First-principles data

MACE-MPA-0 (machine-learned potential) gives the (010) facet of orthorhombic Y2Sc3N5 (yttrium scandium nitride) (No. 71) (slab thickness = 4.7 Å) a surface energy of 0.94 J/m².

PBEsol gives the (0001) facet of hexagonal Pt2Si3 (platinum silicide) (No. 194) (slab thickness = 6.0 Å) a mean distance to the nearest neighbour of 2.401 Å, a distance between the film's outermost nuclei of 3.990 Å and a shortest distance between two atoms of 2.344 Å.

PBE predicts that Ga3AsSb2 (P3m1) has a volume of 27.9 Å³ per atom.

HSE06@PBE gives the (010) surface of Zn2SSe (Cm) (9.7 Å film) a theoretical band gap of 3.19 eV.

PBE predicts that Au substituting for Pt in FeCoPtNi (Pmmm) (under -1% of biaxial strain in the (001) plane ({001} on the underlying tetragonal axes), 12.5% Au) has a lattice constant a of 3.606 Å, a lattice constant b of 3.627 Å, a lattice constant c of 3.790 Å, a mean distance from the doped site to its 12 nearest neighbours of 2.620 Å and a change in volume per atom of 0.450 %.

r2SCAN gives a neutral missing O atom (v_O) (site 2 of 4) in monoclinic SnGeSi2O8 (No. 5) (simulation box of 24 atoms) a mean outward shift of the defect site's first shell of neighbours of -0.292 Å and a largest shift of a host atom of 0.470 Å.

MACE-MPA-0 (machine-learned potential) gives rhombohedral ScBiGa2O6 (scandium bismuth gallium oxide) (No. 146) a shear modulus (Hill average) of 56.97 GPa, a Young's modulus (Hill average) of 149.5 GPa, an elastic constant C11 of 247.9 GPa, an elastic constant C12 of 128.5 GPa, an elastic constant C13 of 72.12 GPa and an elastic constant C33 of 183.9 GPa.

PBE gives the (001) facet of tetragonal Co-Cu-Al compound Co2Cu2Al (No. 139) (slab thickness = 14.6 Å) a magnetic moment of 0.28 μB per atom.

PET-OMat-S (machine-learned potential) predicts that neutral interstitial N (N_i) in tetragonal Zr-Al compound Zr2Al (No. 140) (24-site supercell, μ_Al at the Al-rich limit) has a formation energy of -2.95 eV.

HSE06 gives a P substitutional on Se (P_Se) (next to 3 Cd and 1 Zn) in trigonal CdZnSe2 (cadmium zinc selenide) (No. 156) (1/18 substitution) a net spin moment of the cell of 1 μB and a largest spin moment on one atom of 0.202 μB.

PBE gives the (001) facet of orthorhombic Ti3CN2 (No. 71) (slab thickness = 18.0 Å) a work function of 2.91 eV.

PBE predicts that the (001) facet of tetragonal Cu-Au-Sn compound CuAuSn (No. 139) (slab thickness = 6.4 Å) has a surface energy of 0.56 J/m².

r2SCAN predicts that the (100) surface of Co2NiSi6 (I4/mmm) (5.7 Å film) (remark: doubtful: it includes the strain energy of another functional's geometry) has a surface energy of 1.87 J/m².

PBE+D3(BJ) gives a 2D sheet of monoclinic ZrTiSe2Te2 (No. 6) (number of layers: 2) a mean distance to the nearest neighbour of 2.652 Å, a height between the outermost atoms of 9.723 Å and a mean spacing of the layers of 6.302 Å.

PBE predicts that the (001) facet of orthorhombic Pd3B (palladium boride) (No. 62) (slab thickness = 9.7 Å) has a work function of 4.84 eV.

HSE06@PBE gives the (100) facet of orthorhombic Sn2GeSiO8 (No. 35) (slab thickness = 9.6 Å) a theoretical band gap of 2.55 eV.